Computed values

* monoclinic B2Cu2Hg3Se8Zn (#5): GGA-PBEsol V/N 21.2 Å³ per atom
* ScVIr6 (P4/mmm): GGA-PBEsol V/N 14.2 Å³ per atom